r²SCAN0 predicts that TlInCdGeSe4 in I222 (remark: doubtful: the cell and its end members may not have kept one structure) has a formation energy referenced to the I-42m phases of Tl2CdGeSe4 and In2CdGeSe4 of 1.085 meV atom⁻¹.